Calculated properties

Task: estimate the PBE result for H2Zn4AsPO10 in P1 (remark: doubtful: it includes the strain energy of another functional's geometry).
Answer: mixing enthalpy with respect to P-1 HZn2PO5 and P-1 HZn2AsO5 1.853 meV atom⁻¹